Computed values

Q: What does DFT-PBE give for Nb4SiB4 (Immm)?
A: The net magnetic moment μ is 0.00 μB per atom.